| Crystal | Case | Functional | Density of states within about 0.2 eV of the Fermi level [states/eV per atom] |
|---|---|---|---|
| Au5 Ni1 | slab model of the (100) surface, film thickness ca. 13 Å, Miller indices {100} in the underlying tetragonal lattice, Cu substitution at the outermost Au positions | r2SCAN | 0.477 |